DFT results

crystal & symmetry & system & method & remark & v$_{F}$ (Fermi-surface average) [×10⁵ m/s] \\
\hline
Al$_{4}$Zr$_{2}$C$_{5}$ & R$\bar{3}$m & after r2SCAN structural relaxation & PBEsol & - & 4.62 \\
hexagonal Pd2Ge & P-62m & r2SCAN structure & r2SCAN & - & 8.36 \\
Al$_{3}$Pd$_{5}$ & Pbam & r²SCAN meta-GGA geometry, axes labelled b, a, c from longest to shortest & r2SCAN & - & 5.27 \\
AuTe2I & Pmma & r2SCAN structure, axes b < c < a & HSE06 & without dispersion, so weakly bound layers or chains may lie too far apart; its Fermi surface is small, so slight doping could change this greatly & 4.67 \\